[r2SCAN] Co2V4N (Fd-3m): log moment slope with log volume = 2.37, hydrostatic bulk modulus = 239 GPa
[r2SCAN+rVV10] NbVW2S8 (Pmm2): log moment slope with log volume = 2.05, hydrostatic bulk modulus = 41.6 GPa
[r2SCAN] ZnCo2Mo (P4/mmm): log moment slope with log volume = 1.63, hydrostatic bulk modulus = 166 GPa
[r2SCAN] TiHf2As3 (P-3m1): log moment slope with log volume = 4.33, hydrostatic bulk modulus = 116 GPa
[r2SCAN] Ga2InTi9 (P4/mmm): log moment slope with log volume = 4.90, hydrostatic bulk modulus = 109 GPa
[r2SCAN] BaCa2Y (P4/mmm): log moment slope with log volume = 1.29, hydrostatic bulk modulus = 16.5 GPa
[r2SCAN] ordered FeTe0.5S1.5 (Pm): log moment slope with log volume = 0.60, hydrostatic bulk modulus = 55.4 GPa
[r2SCAN] Sc4C2Se (Cmcm): log moment slope with log volume = 0.19, hydrostatic bulk modulus = 115 GPa
[r2SCAN] CuIrNi4 (C2/m): log moment slope with log volume = 1.47, hydrostatic bulk modulus = 226 GPa
[r2SCAN] Rh4RuFeSc2B2 (P4/mbm): log moment slope with log volume = 0.40, hydrostatic bulk modulus = 216 GPa
[r2SCAN+U] CuMn3Cr2P6O24 (P1): log moment slope with log volume = 0.36, hydrostatic bulk modulus = 145 GPa
[r2SCAN] SnMnMg14 (Amm2): log moment slope with log volume = 0.28, hydrostatic bulk modulus = 42.1 GPa
[r2SCAN] Ir6MnW (P4/mmm): log moment slope with log volume = 0.71, hydrostatic bulk modulus = 328 GPa
[r2SCAN] V2CrZn (P4/mmm): log moment slope with log volume = 6.85, hydrostatic bulk modulus = 166 GPa
[r2SCAN] Ga2TiZr2 (P4/mbm): log moment slope with log volume = 0.90, hydrostatic bulk modulus = 118 GPa
[r2SCAN+U] CaNi7O12 (Im-3): log moment slope with log volume = 1.89, hydrostatic bulk modulus = 196 GPa
[r2SCAN] GaZnNiMn (F-43m): log moment slope with log volume = 0.56, hydrostatic bulk modulus = 132 GPa
[r2SCAN] GaRu4Mn2Ge (R-3m): log moment slope with log volume = 1.03, hydrostatic bulk modulus = 231 GPa
[r2SCAN] CrV3Hf2 (R-3m): log moment slope with log volume = 3.01, hydrostatic bulk modulus = 108 GPa
[r2SCAN] AlNiV3 (P21/m): log moment slope with log volume = 3.08, hydrostatic bulk modulus = 161 GPa
[r2SCAN] CuSc2Y (Cmcm): log moment slope with log volume = -0.03, hydrostatic bulk modulus = 61.3 GPa
[r2SCAN+U] Mo2CaBa3O9 (C2): log moment slope with log volume = 0.52, hydrostatic bulk modulus = 118 GPa
[r2SCAN+rVV10] ZrInBa2S5 (Cmc21): log moment slope with log volume = 0.53, hydrostatic bulk modulus = 45.9 GPa
[r2SCAN] Ti3Zn3N (Fd-3m): log moment slope with log volume = 4.30, hydrostatic bulk modulus = 151 GPa